Simulation summary

rev-vdW-DF2 gives CH3OH adsorbed on Ru(10-15) precovered with 0.6 cymene per nm² (1.69 nm² cell, cymene: p-cymene) (remark: the search may have missed a lower arrangement of the layer) a shortest O-Ru distance (adsorbate O, surface Ru) of 2.25 Å, a C-H bond length of the adsorbed species of 1.10 Å, a C-O bond length of the adsorbed species of 1.45 Å and an O-H bond length of the adsorbed species of 1.00 Å.